Simulation summary

a-SiCN:H (39 at.% H, Si$_{36}$N$_{22}$C$_{28}$H$_{54}$), reaction Si-C + HBr → Si-Br + H-C of one molecule with one Si-C bond, representative scissile bond of 1.87 Å, attacked Si center bearing 1 N and 3 C, departing C bearing 2 H and 2 Si, angled 105°, 113° and 117° from that bond
functional: PBE0-D3(BJ) on r2SCAN+rVV10 geometries
remark: the glass is a bond-switching model; the highest of 2 saddles
calculated zone-center band gap of the transition-state supercell: 3.92 eV

bare Ru(0001) slab, reaction Ru(chd)(CO)3 → C9H7O3Ru* + H* (by C-H scission; Ru(chd)(CO)3 = tricarbonyl(1,3-cyclohexadiene)ruthenium) at a full inhibitor layer of butanal (bound by butanal → C4H7O* + ½ H2; 3.8 per nm²), less one molecule per cell,, A = 1.57 nm², P = 10 Pa
functional: transition-state theory on optB88-vdW//r2SCAN+rVV10
remark: not checked against measurements; an unconfirmed saddle; assumes that the H is carried off; the inhibitors move aside, over an unknown barrier; with estimated vibrations
log10 of the site-normalized net reaction rate in s⁻¹ at 150 °C, with competing channels neglected: -3.2
log10 of the site-normalized net reaction rate in s⁻¹ at 250 °C, with competing channels neglected: -3.3
log10 of the site-normalized net reaction rate in s⁻¹ at 350 °C, with competing channels neglected: -3.4